Computed values

Na$_{2}$Li$_{2}$TiS$_{2}$O$_{2}$ [C2/m] was studied in hybrid DFT (HSE06), where its mean Ti-site bond distance (CN = 4) equals 2.074 Å.
HfTiSi$_{4}$C$_{6}$ [Cm] was studied in DFT (r2SCAN), where its mean Ti-site bond distance (CN = 4) equals 2.055 Å.